Simulation summary

## ScCoFeGe2 (space group I-4m2), under biaxial strain of -2.25% in the (001) plane
HSE06 results
computed band gap E_g: 0.00 eV